Simulation summary

At the GGA-PBE level, orthorhombic Si2GeO6 in C222, No. 21 (at a pressure of 10 GPa) shows a mean atomic volume of 13.7 Å³ per atom.
At the PET-OMat-S (machine-learned potential) level, monoclinic AuRuV2O7 in C2, No. 5 shows a bulk modulus of 91 GPa.